DFT results

bare RuAl(110) surface, surface Ru atom (bonded to H, 6 Al and 4 Ru, and to C of the adsorbate; 0.1 Å above the adsorbate-free surface's top heavy atom) beside reacted SiMe3Cl (split into C2H6Si (on Ru), CH3 (on Ru) and Cl (on Al and Ru)), coverage 1.00 per nm² by RPBE ΔSCF on r2SCAN+rVV10 geometries (remark: its lab check passed, but had no case like this; other products may be lower) => Ru 3d5/2 BE shift from the substrate signal 0.10 eV